Ti(NMe2)4 adsorbed on 4H-SiC(0001), with one H on each top Si atom, molecular adsorbate, areal density 1.02 nm⁻²
functional: r2SCAN+rVV10
Bader net charge on the adsorbed molecule or its fragments: -0.01 e
adsorption-induced change in vacuum level, ΔE_vac: -0.06 eV

the reaction SiHBr3* → SiBr3* + H* on Mo(321)
functional: rev-vdW-DF2
remark: this method missed its lab check; it probably has a faster way to split; only an estimate, as no saddle converged; a reactant or product has no intact minimum
energy of the activated complex relative to the reactant in the gas phase: -1.02 eV

gallium-doped Hf0.5Zr0.5O2 in the polar Pca2_1 phase, Ga on 12.5% of cation sites with compensating V_O on 3.12% of O sites, zero pressure, single Hf14Zr14Ga4O62 SQS realization, uniform (no nucleation or domain walls) switching via Pbcm with through-plane O displacement past the cations
functional: r2SCAN+rVV10
remark: includes an atom's hop to another site
cell volume per cation at the saddle point: 32.49 Å3
computed E_gap (at the transition state): 3.97 eV

amorphous In-Ga-Zn oxide (In:Ga:Zn = 1:1:2), Ga atom (neighbours O at 1.83, 1.84, 1.87 and 1.95 Å; nearest metal Zn at 2.81 Å; 4.54 Å from the defect) at an O vacancy (charge +1; the missing O was bonded to 1 In, 1 Ga and 2 Zn; nearest metals Ga at 1.9 Å, Zn at 1.9 Å, In at 2.1 Å, Zn at 2.4 Å and In at 3.3 Å)
functional: HSE06 on r2SCAN geometries
remark: a learned potential made the glass; it may ionize in a larger cell; this form is never the stable one in HSE06
s-channel spin population in the atom's projector augmented-wave sphere: 0.005 electrons
l = 1 projected spin population in the atom's PAW augmentation sphere: 0.004 electrons
local d spin magnetization in the PAW sphere: 0.000 electrons

gas-phase reaction SiI3 → SiI2 + I
functional: PBE0-D3(BJ)
bond dissociation enthalpy, ΔH_298: 168.2 kJ mol⁻¹
molar reaction entropy Δ_rS_m at 298 K and 1 bar: 126 J/(mol K)

vacuum-separated Hf0.5Zr0.5O2 (010) slab containing 7 cation layers and constructed from the monoclinic structure (space group P21/c), alternating Hf and Zr planes, bare surfaces
functional: one-shot HSE06 on r2SCAN+rVV10 orbitals and geometries
remark: not checked against measurements; the k-mesh can miss a band edge
mean IE of the two faces: 8.98 eV
mean of the top- and bottom-surface EAs: 3.69 eV
computed E_gap (counting any surface states): 5.29 eV

cubic Al3Sc (scandium trialuminide) (Pm-3m), Co_{Al}
functional: optB86b-vdW on r2SCAN geometries
local magnetic moment on Co: 0.0 Bohr magnetons

bare Ir(111), N atom (in N2; bonded to N) of reacted N2O (split into N2 (on Ir) and O (on Ir)), coverage 0.98 per nm²
functional: r2SCAN ΔSCF on r2SCAN+rVV10 geometries
remark: other products may be lower
N 1s XPS peak position on a Fermi-referenced binding-energy scale calibrated with one measured line: 398.95 eV

gaseous Ru(allyl)2(CO), name: bis(allyl)(carbonyl)ruthenium
functional: B2GP-PLYP-D3(BJ)//ωB97X-D3(BJ)
remark: not checked against measurements
VIE: 7.89 eV
IE_ad: 7.00 eV
E(neutral) − E(anion) with both at the neutral equilibrium geometry: 0.53 eV
EA_ad: 0.93 eV
VDE of the anion: 1.33 eV

hydroxylated m-ZrO2(-111) slab with 4.5 bridge-bonded OH per nm² of surface, O atom (in C2F3O2; bonded to C, and to Zr of the surface; one of 2 alike) of the adsorbed product of the step OH* + CF3COOH → O2CCF3* + H2O, coverage 0.75 × 10¹⁴ cm⁻²
functional: PBEsol ΔSCF on r2SCAN+rVV10 geometries
remark: not checked against measurements; the product may have lower forms
ΔE_B(O 1s) relative to C-bonded O in CF3COOH gas: -2.36 eV

α-quartz SiO2 (P3221), B on Si's site, charge 0, spin 1/2, about C1 symmetry, nucleus: Si with 4 O at 1.61 to 1.62 Å, 3.54 Å from the atom with the most spin
functional: r2SCAN on HSE06 geometries
Voronoi spin population of the atom: 0.000 electrons

gaseous MoOCl(NH2), name: amidochlorooxomolybdenum
functional: ωB97M-V//ωB97X-D3(BJ)
remark: a ground state's spin is unsure
2S+1 (ground state): 3